According to PBEsol ΔSCF on HSE06 geometries, a Hf atom (bonded to 1 H at 2.00 Å and 6 O at 2.06 to 2.28 Å; bonded to the added H; 4.8 Å into the amorphous Hf0.5Zr0.5O2 from the SiO2/Hf0.5Zr0.5O2 interface nearest the channel's upper face) at interstitial H (charge -1; 4.4 Å into the amorphous Hf0.5Zr0.5O2 from the SiO2/Hf0.5Zr0.5O2 interface nearest the channel's lower face) in a stack of Hf₀.₅Zr₀.₅O₂/SiO₂ gate stack on Si(001) (remark: atoms' shifts narrowly missed their lab check; one small model of the interface; includes a wider rearrangement of the stack; a final state kept from drawing electrons into an empty level; the frozen core made Hf's shifts 21% too large in test molecules) has a final-state (screening) part of the Hf 4f shift (relative to the mean line inside the amorphous Hf0.5Zr0.5O2 without the defect) of -0.08 eV.